- SiO2(101) (α-cristobalite, 4.9 Si-H/nm²), MoCl5 adsorbed, supercell area 1.63 nm², p_gas = 10 Pa: transition-state theory on optB88-vdW//r2SCAN+rVV10 (remark: not checked against measurements) log10 of the equilibrium fractional coverage by the intact molecule, ignoring reactions (250 °C) -8.0